First-principles data

the aqueous reaction Si(OH)2(OSiH3)(CH=CH2) + H2O → Si(OH)3(CH=CH2) + SiH3(OH), undissociated molecules at 1 mol/L in pure water, no explicit solvent | r2SCAN-D4/SMD//B3LYP-D4 (remark: checked against only a few measurements) | Gibbs free energy of reaction at 25 °C 4.4 kJ/mol
GaCl₃-adsorbed hydroxylated bixbyite In₂O₃ (111) surface, 3.4 bridging OH groups/nm², adsorbed as the whole molecule, 0.56 per square nanometre | HSE06-D3//r2SCAN+rVV10 (remark: not checked against measurements; counts from the monomer, though the vapour can be largely dimers) | adsorption energy, negative when adsorption is favourable -2.89 eV
the gas-phase reaction Ba(EtCp)2 → Ba(EtCp) + EtCp | PBE0-D3(BJ) | shortest Ba–C bond distance to the departing ligand in the reactant 2.894 Å | largest Ba-C separation between the centre and the leaving ligand in the reactant 2.950 Å | cumulative Wiberg-Mayer bond order of the leaving ligand to the remaining fragment 0.37 | Σq_Bader over the atoms of the leaving ligand, reactant state -0.72 e | De (frozen fragment geometries) 390 kJ/mol
elementary step SiF₃CH₃* → SiF₂CH₃* + F* over the silicon-terminated (021) facet of C49-phase TiSi₂ (axis convention a < c < b) | RPBE//rev-vdW-DF2 (remark: DFT didn't follow the whole path) | Ea from the adsorbed reactant 1.07 eV | Ea,app (from the gas-phase reactant) 1.13 eV
amorphous InGaZnO4 of low density (5.24 g/cm³), O atom (bonded to 2 In and 2 Ga; 2.92 Å from the defect) at an O vacancy holding one H (charge -1; as H on metal; the missing O was bonded to 2 In and 2 Zn; nearest metals Zn at 2.1 Å, In at 2.2 Å, In at 2.3 Å, Zn at 2.3 Å and Ga at 3.4 Å) | HSE06 on r2SCAN geometries (remark: such values missed their lab check; a learned potential made the glass; it may ionize in a larger cell; metals trap two of the electrons, and in HSE06 such forms are almost never as stable as charge +1; the sign means little, as η is near 1) | ¹⁷O NMR quadrupolar coupling parameter C_Q -2.76 MHz
bond-breaking step that turns adsorbed CH₃N(C)CH₃ into adsorbed CH₃N(C)CH₂ plus hydrogen adatom on Al/Co-terminated CoAl(110) | optB88-vdW//rev-vdW-DF2 (remark: not checked against measurements) | surface reaction energy ΔE, each adsorbate in its own cell 0.41 eV
elementary step HCOOH* → COOH* + H* on CH₂CHCH₂-covered Rh(111) with 3.0 preadsorbed CH₂CHCH₂ per nm², supercell area of 1.01 nm² | r2SCAN+rVV10//rev-vdW-DF2 (remark: the same calculation in rev-vdW-DF2 missed its lab check on clean surfaces' barriers; the slab's lower magnetic state isn't used; the clean surface's value is doubtful) | ΔΔE_TS (covered − clean, each vs. gas phase) -0.03 eV
reaction of HF with Si(OSiH₃)F₂–OSiH₃ (model compound for SiO₂) that cleaves the Si–O linkage in aqueous solution, 2 added explicit waters, c(etchant) = 1 mol/L, along the associative path | ωB97M-V/C-PCM//B3LYP-D4 (remark: this method missed its lab check; in ωB97M-V/SMD it lies below a neighboring minimum, so is no barrier from that side) | relative Gibbs energy of TS2 (hydrogen transfer, 25 °C, separated reactants as zero) 43.9 kJ/mol | ΔG(TS3, Si–O cleavage) vs. separated reactants at 25 °C 45.3 kJ/mol